Calculated properties

Task: estimate the PBEsol result for Th segregant at the coincidence interface between Ir(111) and β-Si₃N₄(0001) (one solute atom per 1.60 nm², matched at 25:3 surface cells, rotated by 30°, Si3N4 strained by 3.2% and 3.2%) (remark: not checked against measurements; an idealized interface, with no sites tried inside the Si3N4).
Answer: min E_seg vs. substitutional solute in bulk Ir (E_seg < 0: segregation favored) -5.61 eV

Task: estimate the RPBE on r²SCAN geometries result for substitutional Al on the Ti site in amorphous Ti₃₈B₂₅N₃₇ (mean over sites) (remark: not checked against measurements; a learned potential made the glass; sites were chosen for an easy hop of the host's atom).
Answer: E_bind to an adjacent Ti vacancy (> 0 for attraction) 0.17 eV, vacancy-mediated migration barrier into an adjacent Ti vacancy 0.76 eV and Q − Q_self for the vacancy hop, with Ti as the self-diffusing atom (barrier difference less binding) -0.76 eV

Task: estimate the r²SCAN+rVV10//rev-vdW-DF2 result for the reaction Al(iPr-amd)Cl2* → Al(iPr-amd)Cl* + Cl* on Al/Ni-terminated NiAl(110) (iPr-amd: N,N'-diisopropylacetamidinate) (remark: the same calculation in rev-vdW-DF2 missed its lab check).
Answer: E_TS − E_IS, with the adsorbed reactant as initial state 0.08 eV and TS energy vs. gas-phase reactant -1.16 eV

Q: What does r²SCAN+rVV10 give for a Si atom (in CH3Cl2Si; bonded to C and 2 Cl, and to Ru of the surface) of reacted SiMeCl3 (split into CH3Cl2Si (on Ru) and Cl (on Ru)) on adsorbate-free Ru(0001) (coverage 0.99 per nm²) (remark: other products may be lower)?
A: The Si–C bond length is 1.86 Å, the Si–Cl bond length is 2.20 Å, the Si–Ru(surf) bond length is 2.30 Å and the perpendicular height above the outermost heavy atom of the adsorbate-free substrate is 2.2 Å.